First-principles data

r2SCAN+rVV10 predicts that Sn4ZrPb2F16 (space group C2/c) has an E_form of -2.8 eV/atom.